Simulation summary

At the ωB97X-D3(BJ) level, the transition state of the gas-phase oxidative addition Rh(hfac)(CO)2 + HI → RhH(hfac)I(CO)2 (singlet path; hfac: hexafluoroacetylacetonate) shows a r(I–H) for the bond being broken of 1.83 Å, a Mayer bond index of the breaking I···H bond of 0.55, a r_Rh–I (forming bond) of 2.79 Å, a MBO of the forming Rh–I bond of 0.64, a r_Rh–H (forming bond) of 1.70 Å and a MBO of the forming Rh–H bond of 0.43.